Calculated properties

bare, unpassivated (10-10) AlN, F atom (bonded to B, and to Al of the surface; one of 2 alike) of intact adsorbed BF3, areal coverage of 1.08 per square nanometer
functional: HSE06 ΔSCF on r2SCAN+rVV10 geometries
remark: not checked against measurements; at best metastable, as a reacted form is lower; a bond of the surface opens
chemical shift ΔE_b of the fluorine 1s binding energy relative to fluorine bonded to boron in BF3 vapour: -2.92 eV

stibnite S3Sb2, point defect P_Sb, Wyckoff position 4c, coordinated by 6 S at an average distance of 2.84 Å
functional: r2SCAN+rVV10
net atomic charge of P from Bader analysis, defect charge state +2: 1.55 e
net atomic charge of P from Bader analysis, defect charge state 0: 0.89 e
net atomic charge of P from Bader analysis, defect charge state -2: 0.46 e

OH-terminated amorphous InGaZnO4 (6.9 OH nm⁻²), surface O atom (bonded to Ga, and to Hf of the adsorbate; 0.5 Å below the adsorbate-free surface's top heavy atom) beside the adsorbed product of the step O-Hf(NMe2)3* + H2O → O-Hf(NMe2)2(OH)* + HNMe2 (earlier: Hf(NMe2)4 binds at O-H and loses NMe2 as HNMe2), areal coverage of 0.86 per square nanometer
functional: r2SCAN ΔSCF on r2SCAN+rVV10 geometries
remark: its lab check passed, but had no case like this; one small patch, and a learned potential made the glass; the surface is metastable, as it has a lower form; the product may have lower forms
O 1s core-level binding energy (CLBE, from the surface's pre-adsorption vacuum level, aligned to one measured peak): 535.09 eV
O 1s binding energy shift relative to the substrate peak: 0.54 eV
ΔBE_initial(O 1s) vs. substrate peak: 0.11 eV
O 1s XPS shift due to final-state effects, measured from the substrate's own peak: 0.43 eV

zinc-blende GaP (F-43m), Ta on Ga's site, net spin 1 μB at charge +1 and 2 μB at charge 0
functional: DD-r2SCAN
remark: such values missed their lab check
Franck–Condon relaxation energy in charge state +1 after a vertical transition from charge state 0: 0.11 eV
S (q = +1, from the q = 0 geometry): 4.1
effective mode energy in charge state +1, one-dimensional +1/0 configuration coordinate: 24 meV
Franck–Condon relaxation energy in charge state 0 after a vertical transition from charge state +1: 0.11 eV
S (q = 0, from the q = +1 geometry): 4.1
effective mode energy in charge state 0, one-dimensional +1/0 configuration coordinate: 24 meV

amorphous In-Ga-Zn-O (In:Ga:Zn = 3:2:1), O atom (bonded to 4 In at 2.14 to 2.27 Å), defect-free, melt-quenched sample 5
functional: HSE06 on r2SCAN geometries
remark: such values missed their lab check; a learned potential made the glass
electric quadrupole coupling constant C_Q of the O-17 nucleus: -1.48 MHz

α-cristobalite SiO2(101) with 4.9 single silanols per nm², reaction O-SiCl3* + N2H4 → O-SiCl2(NHNH2)* + HCl (co-reactant's ligand exchange; following O-H* + SiCl4 → O-SiCl3* + HCl; the grafted Si is bonded to one O of the surface), 1.63 nm² cell
functional: transition-state theory on rev-vdW-DF2//r2SCAN+rVV10
remark: r2SCAN+rVV10 missed its lab check on barriers; a lower path may exist; the products lie above the transition state
log_10 r for barrier crossing from the gas phase (r in s⁻¹ per unoccupied site, p = 1 Torr, T = 300 °C): 4.3
log_10 r for barrier crossing from the gas phase (r in s⁻¹ per unoccupied site, p = 1 Torr, T = 400 °C): 3.8
log10 of the rate constant (s⁻¹) for reaction from the adsorbed state at 100 °C: 5.9
log10 of the rate constant (s⁻¹) for reaction from the adsorbed state at 200 °C: 7.2
log10 of the rate constant (s⁻¹) for reaction from the adsorbed state at 300 °C: 8.1
log10 of the rate constant (s⁻¹) for reaction from the adsorbed state at 400 °C: 8.7

Si in place of C close to the boundary between the SiO2 film and the 4H-SiC(11-20) substrate, 2.0 Å into the 4H-SiC from interface 1, at a site bonded to 4 Si, Fermi level at the VBM of 4H-SiC, against Si and graphite
functional: HSE06
remark: one site in one model; includes a wider rearrangement of the stack; not checked against measurements
defect formation energy in charge state +2: 1.10 eV
defect formation energy in charge state +1: 1.83 eV
defect formation energy in charge state 0: 2.56 eV
defect formation energy in charge state -1: 5.82 eV
defect formation energy in charge state -2: 9.27 eV

Ge(100)-(2×1) with each dimer carrying SH on one atom and H on the other, SH always on the same side of the row, reaction S-H* + SiH3(NiPr2) → S-SiH3* + HNiPr2 (first ligand exchange), 1.28 nm² supercell
functional: HSE06-D3(BJ)//r2SCAN+rVV10
remark: r2SCAN+rVV10 missed its lab check on barriers
surface reaction barrier from the adsorbed reactant, E_act: 0.38 eV
apparent activation energy (TS relative to the separated reactants): -0.28 eV
reverse barrier height with respect to the products in their adsorbed state: 0.86 eV
overall reaction barrier, maximum energy rise from any state to a subsequent state, including product desorption: 0.50 eV

reaction Al(CH3CH(CH2)CH3)(EtCp)* → Al(CH3CH(CH2)CH3)* + (EtCp)* on Al-terminated Ni2Al3(10-11)
functional: rev-vdW-DF2
remark: this method missed its lab check; an adsorbate's ring lies on the surface, and has nearly left its metal; no saddle, as the path falls straight to the products
activation energy along the proposed path, from the adsorbed reactant: 0.16 eV

bulk diffusion of P in Ru
functional: GGA-PBEsol
remark: the same calculation in r2SCAN missed its lab check
P_Ru–V_Ru pair migration barrier: 1.42 eV
migration barrier of the P interstitial or interstitialcy: 1.12 eV

CSi (P6_3mc, #186), interstitial helium at the basal 30° Shockley partial with an carbon core, 4H polytype, Burgers vector 1/3⟨1-100⟩, line along ⟨11-20⟩, glide plane (0001), core structure: glide set, with its core atoms paired along the line, one defect per 12.3 Å of line
functional: HSE06 on r2SCAN geometries
remark: the same calculation in r2SCAN missed its lab check in Si
defect–dislocation interaction energy at defect charge q = 0, with attraction counted as positive: 1.26 eV

reaction Al(Me-amd)(C2H5)2* → Al(C2H5)2* + Me-amd* on Al/Cu-terminated η2-CuAl(001) (axes b < c < a), Me-amd: N,N'-dimethylacetamidinate
functional: optB88-vdW//rev-vdW-DF2
remark: the same calculation in rev-vdW-DF2 missed its lab check
E_TS − E_IS, with the adsorbed reactant as initial state: 0.41 eV
transition-state energy relative to the gas-phase reactant: -1.70 eV

ferroelectric orthorhombic (Pca2_1) Hf0.5Zr0.5O2(001) sandwiched between RuAl(110) electrodes under short-circuit conditions, 8 cation planes thick, ordered alloy, CsCl-type RuAl strained to fit the film, abrupt single-domain model, polarization counted from cubic fluorite, with 1/2 F added for each outermost cation at its top interface, polarized toward the top interface, planes counted from the interface that the polarization points away from
functional: r2SCAN+rVV10
remark: not checked against measurements
local density of states at the Fermi energy in cation plane 7: 0.0038 per eV per cation
local density of states at the Fermi energy in cation plane 8: 0.095 per eV per cation

Ta substituting for Sc at the Σ5 (310)[001] symmetric tilt grain boundary in L1_2-Al3Sc, solute swapped for a Sc atom 0.4 Å from the plane of the boundary, one per 1.06 nm² of boundary area
functional: r²SCAN
remark: not checked against measurements
energy of the segregated solute minus that of the solute on a substitutional site in bulk Al3Sc: 0.25 eV

initially clean TiN(100) with 2.8 H atoms added per nm², recoil ejection of TiH from the surface, one run with TiH recoiling as a unit at an initial 8.873 eV along the outward normal, bound to the surface by 5 Ti–N bonds, its Ti starting 1.74 Å below the uppermost atom, 0.71 nm² supercell at 0 K
functional: r2SCAN molecular dynamics
TiH restoring force (t = 8.8 fs): 2.90 eV/Å
TiH restoring force (t = 19.3 fs): 4.40 eV/Å
TiH restoring force (t = 29.8 fs): 4.63 eV/Å
TiH restoring force (t = 44.8 fs): 2.86 eV/Å
TiH restoring force (t = 64.3 fs): 1.17 eV/Å
TiH restoring force (t = 91.3 fs): 0.81 eV/Å

the gas-phase abstraction Ta(CH3)3Cl2 + CH3 → Ta(CH2)(CH3)2Cl2 + CH4
functional: transition-state theory with Eckart tunneling on r2SCAN-D4//ωB97X-D3(BJ)
remark: not checked against measurements
log10 rate constant (cm3 molecule-1 s-1, 100 °C, high-P limit): -15.3
log10 rate constant (cm3 molecule-1 s-1, 200 °C, high-P limit): -14.8
log10 rate constant (cm3 molecule-1 s-1, 300 °C, high-P limit): -14.4
log10 rate constant (cm3 molecule-1 s-1, 400 °C, high-P limit): -14.0

gaseous Nb(SiClF2)(CH3)3Cl
functional: ωB97X-D3(BJ)
total dipole moment: 3.75 D

amorphous In-Ga-O with In:Ga = 3:1, O atom (of a hydroxyl; neighbours In at 2.18 Å (which has 6 O), In at 2.20 Å (6 O), In at 2.24 Å (6 O); H at 1.022 Å; 1.02 Å from the defect) at interstitial H (charge +1; as a hydroxyl; nearest metals In at 2.4 Å, In at 2.4 Å, In at 2.8 Å, In at 2.9 Å and In at 2.9 Å), spectrum broadened by 1 eV, photon energies calibrated using the experimental ZnO peak
functional: LAK with a full core hole on r2SCAN geometries
remark: not checked against measurements; a learned potential made the glass
oxygen K-edge photoabsorption cross section at peak 1 of 2: 0.78 Mb
σ_peak (O K-edge, 2nd of 2 peaks): 1.43 Mb

isolated slab with 6 metal-atom layers built from bulk P42/nmc Hf0.5Zr0.5O2 in the (110) orientation, alternating Hf/Zr planes, 2 Cl substituting for each of 1 O per 26 Å² per side, indexed to a 3.6 × 3.6 × 5.2 Å cell
functional: HSE06 on r2SCAN+rVV10 geometries
remark: not checked against measurements; the film left that phase as it relaxed, and what it became depends on the search; the k-mesh can miss a band edge
surface ionization potential on the side where the vacuum level lies higher: 8.96 eV
ionization energy (IE) on the side with the lower vacuum energy: 8.85 eV
depth of the conduction band minimum below the higher of the two surface vacuum levels: 4.71 eV
electron affinity (E_vac − E_C), lower-E_vac surface: 4.60 eV

ferroelectric orthorhombic (Pca2_1) Hf0.5Zr0.5O2(001) sandwiched between TiC(110) electrodes under short-circuit conditions, 8 cation planes thick, ordered alloy, rock-salt TiC strained to fit the film, single domain, polarization counted from cubic fluorite
functional: PBEsol on r2SCAN+rVV10 geometries
remark: not checked against measurements; an electrode reconstructed; an interface reacted
out-of-plane electric field E_film (negative if opposed to the polarization P): -2.8 MV/cm

gas-phase dissociation MgCp(SiMe3) → MgCp + SiMe3
functional: ωB97M-V//ωB97X-D3(BJ)
remark: not checked against measurements
bond cleavage energy at 0 K: 2.59 eV

baddeleyite-type HfO2, Ta_Hf-In_Hf, charge +1, spin 1/2, about C1 symmetry, nucleus: O with 1 Ta at 2.03 Å, 1 Hf at 2.04 Å and 1 In at 2.11 Å, 2.81 Å from the atom with the most spin
functional: r2SCAN on HSE06 geometries
nuclear quadrupole coupling constant of ¹⁷O: 1.29 MHz
Voronoi spin population of the atom: 0.026 electrons

amorphous In-Zn-O with In:Zn = 1:5, In atom (bonded to 5 O; 3.07 Å from the defect) at interstitial H (charge -1; as H on metal; nearest metals Zn at 1.6 Å, Zn at 1.7 Å, Zn at 2.4 Å, Zn at 2.5 Å and In at 3.1 Å)
functional: r²SCAN
remark: not checked against measurements; a learned potential made the glass; usually not the lowest form at this charge; without the cell's charged background, about 0.2 eV higher per unit of positive charge; with the core hole its sign may differ
initial-state In 1s core-level shift (CLS) from the mean In binding energy in the defect-free film: -0.14 eV
initial-state indium 1s core-electron binding energy minus that of the same atom without the defect: -0.06 eV

reaction Ni(CH2CHCH2)(Cp)* → Ni(CH2CHCH2)* + (Cp)* on Al-terminated NiAl(100)
functional: RPBE//rev-vdW-DF2
E_TS − E_IS, with the adsorbed reactant as initial state: 0.02 eV
transition-state energy relative to the gas-phase reactant: -1.89 eV

Cl-adsorbed Pd(100) (θ = 6.6 Cl/nm², initially adsorbate-free surface), 1.21 nm² supercell
functional: r2SCAN+rVV10
remark: its electronic state is in doubt; r2SCAN+rVV10's magnetism here may be an artefact; this method missed its lab check on level shifts
work function Φ: 5.68 eV
shift in work function (ΔΦ) caused by the surface modification: 0.55 eV

amorphous In-Ga-O with In:Ga = 1:5, Ga atom (bonded to 5 O at 1.93 to 1.95 Å), defect-free, melt-quenched sample 4
functional: r²SCAN
remark: such values missed their lab check; a learned potential made the glass
gallium-71 quadrupolar coupling C_Q: 22.5 MHz
η (EFG): 0.22

amorphous In-Zn-O with In:Zn = 1:3, O atom (bonded to 2 In and 2 Zn; 2.97 Å from the defect) at an O vacancy holding one H (charge -1; as H on metal; the missing O was bonded to 1 In and 3 Zn; nearest metals In at 1.5 Å, Zn at 1.8 Å, Zn at 1.9 Å, Zn at 2.2 Å and In at 3.3 Å)
functional: r²SCAN
remark: not checked against measurements; a learned potential made the glass; it may ionize in a larger cell; metals trap two of the electrons, and in HSE06 such forms are almost never as stable as charge +1; without the cell's charged background, about 0.2 eV higher per unit of positive charge; with the core hole its sign may differ
initial-state O 1s core-level shift (CLS) from the mean O binding energy in the defect-free film: 0.41 eV
initial-state oxygen 1s core-electron binding energy minus that of the same atom without the defect: -0.04 eV

alpha-Al2O3 (R-3c), Hf on Al's site next to a vacancy of O, charge -1, spin 1, about C1 symmetry, nucleus: Al with 5 O at 1.83 to 2.07 Å, 2.65 Å from the atom with the most spin, mean of 2 alike
functional: r2SCAN on HSE06 geometries
remark: the ground state is unsure
²⁷Al quadrupolar coupling constant: -9.02 MHz
Voronoi spin population of the atom: 0.192 electrons

decomposition of surface-bound MoO2Cl2 to surface-bound MoOCl2 and O on Mo(321) with 7.2 coadsorbed CH3 per nm², supercell area of 1.11 nm²
functional: optB88-vdW//rev-vdW-DF2
remark: the same calculation in rev-vdW-DF2 missed its lab check on clean surfaces' barriers; the layer rearranges into a higher form than its reference, and a lower one may exist; the saddle has no imaginary mode on a rigid slab; the search may have missed a lower arrangement of the layer
E_TS − E_IS, with the adsorbed reactant as initial state: 0.38 eV

gaseous LaCl3(thf), name: trichloro(tetrahydrofuran)lanthanum
functional: binary-encounter-Bethe (BEB) theory on Hartree-Fock orbitals with an ωB97M-V threshold
remark: not checked against measurements
peak electron-impact TICS: 24.7 Å²
electron impact energy at maximum σ_ion: 74 eV

Ta4N5 (I4/m), interstitial O, under 1 bar each of H2O and H2, if no compound forms
functional: r2SCAN+rVV10 on rescaled r2SCAN geometries
remark: not checked against measurements
log₁₀ solubility of O (O/host atomic ratio) at 100 °C: -40.4
log₁₀ solubility of O (O/host atomic ratio) at 400 °C: -23.5
log₁₀ solubility of O (O/host atomic ratio) at 800 °C: -15.5

a single Ni adatom on W(211)
functional: GGA-PBEsol
nearest W neighbor distance in the transition-state geometry of the most favorable hop: 2.38 angstrom
saddle-point height over the outermost atom of the clean surface, lowest-energy hopping path: 1.16 angstrom
Bader charge at the saddle point of the lowest-barrier hop: -0.31 e
abs(m_s) of the adatom from Hirshfeld partitioning, saddle point of the lowest-barrier hop: 0.00 Bohr magnetons